Calculated properties

According to DFT-HSE06, the (1 0 0) face of tetragonal PdMnP in P4/nmm (3.6 Å film) (remark: doubtful) has a density of states within about 0.2 eV of the Fermi level of 0.154 states/eV per atom.